Calculated properties

Calculations on Ti4MoC5 [P63/mmc] (temperature: 300, doping: 20) with a constant relaxation time in r2SCAN with spin-orbit coupling yield a Seebeck coefficient with 10²⁰ electrons per cm³ at 300 K from the bands alone of -65 μV/K and a Seebeck coefficient with 10²⁰ holes per cm³ at 300 K from the bands alone of -64 μV/K.